First-principles data

Within transition-state theory on rev-vdW-DF2//r2SCAN+rVV10, the reaction C3H9OSi* + H2O → C3H10OSi + OH* at a full inhibitor layer of (dimethylamino)trimethylsilane (bound by SiMe3(NMe2) + H* → SiC3H9* + C2H7N; 2.8 per nm²) on native copper oxide modeled as Cu2O(100) with 5.6 bridging OH nm⁻² (1.43 nm² supercell, gas pressure 10 Pa) (remark: r2SCAN+rVV10 missed its lab check on layers' densities and losses; no saddle was found) is found to have a log10 γ (γ = reaction probability per collision) at 250 °C of -7.3.
Within rev-vdW-DF2, Ga in place of one Si atom in the top plane of the Si-terminated CoSi2(111) surface (remark: this method missed its lab check on pure metals; the thin clean slab is slightly more stable with its upper planes slid) is found to have a substitution energy E_sub with GaH3 gas minus 3/2 H2 as the Ga reservoir and solid Si as the Si reservoir of -1.25 eV and an energy change on moving the impurity to this site from an equivalent site 6.1 Å below the surface of -0.40 eV.